First-principles data

clean Ru(0001) surface versus an a-SiO$_2$ surface with 4.1 OH groups per nm², initial uptake of bis(cyclopentadienyl)ruthenium after the inhibitor butylphosphonic acid (100 Pa; a layer with a one-molecule gap in each cell wherever it stays), precursor at 10 Pa; transition-state theory on optB88-vdW//r2SCAN+rVV10 (no better than guessing on published processes) (remark: r2SCAN+rVV10 missed its lab check on sticking probabilities; first steps on ideal surfaces, not a film's selectivity; one patch of a glass that a learned potential made; the limits are for a further step that takes 1 s or no time; the slab has a lower form; this approach missed its lab check on selectivity; uptake on Ru(0001) is rough); log10 uptake-rate ratio, Ru(0001) over SiO$_2$, at 150 °C (lower bound) -19.1; upper limit of the log10 uptake-rate ratio Ru(0001)/SiO$_2$ at 150 °C -4.8